Computed values

According to r2SCAN+rVV10, a full inhibitor layer of N,N-dimethylaniline (bound by PhNMe2 → C8H10N* + ½ H2) on Mo(110) (clean surface) (1.54 nm² cell, 2.0 molecules per nm²) has an average length of the C–Mo bonds anchoring the molecules to the surface of 2.43 Å, an average length of the N–Mo bonds anchoring the molecules to the surface of 2.24 Å, a mean q$_B$ of the largest adsorbed fragment of each molecule of -1.69 e and a difference in cell dipole moment, inhibited minus uninhibited surface (positive if its positive end points outward) of 1.71 e Å.